Calculated properties

According to ωB97M-V//r2SCAN+rVV10, the ligand transfer F* + NbCl5 → Cl* + NbFCl4, which hands Cl to a top Si atom (originally bonded to 3 O and 1 F) on non-crystalline SiO2 with 4.1 F atoms per square nanometre (cell area 1.45 nm²) (remark: r2SCAN+rVV10 missed its lab check on barriers; one patch of a glass that a learned potential made; the surface is metastable, as it has a lower form) has an activation barrier (from the adsorbed state) of 1.31 eV, a transition-state energy (relative to the separated reactants) of 0.57 eV, a reverse barrier (from the adsorbed products) of 0.78 eV and an overall barrier (largest rise from any state to a later one, desorption included) of 1.31 eV.
According to r2SCAN+rVV10, the reaction PCl3(g) → PCl2* + Cl* (dissociative adsorption; the two halves go to facing atoms of two dimer rows) at whichever two nearby dimer atoms give the lowest path (bare Ge and bare Ge) on clean Ge(001)-2×1 (2.56 nm² cell) (remark: this method missed its lab check on barriers; no saddle was found; the barrier from the intact adsorbed state is unknown) has an activation barrier (from the start of the path) of 0.00 eV.